4H-SiC, W on the Si site (WSi), 1×10²⁰ cm⁻³ neutral defects on silicon k sites in 4H, 2 unpaired spins each / PBEsol (partly with r²SCAN force constants) + T-matrix and Boltzmann transport (remark: the same calculation in r2SCAN missed its lab check; leaves out scattering by the defect's spin or reorientation; from a small supercell, whose images affect the defect strongly) / avg. phonon-defect scattering rate (ΔIFC only, f = 2 THz): 0.29 ns⁻¹ / avg. phonon-defect scattering rate (ΔIFC only, f = 3 THz): 1.8 ns⁻¹ / avg. phonon-defect scattering rate (ΔIFC only, f = 4 THz): 9.5 ns⁻¹ / avg. phonon-defect scattering rate (ΔIFC only, f = 6 THz): 100 ns⁻¹ / avg. phonon-defect scattering rate (ΔIFC only, f = 8 THz): 100 ns⁻¹ / avg. phonon-defect scattering rate (ΔIFC only, f = 12 THz): 57 ns⁻¹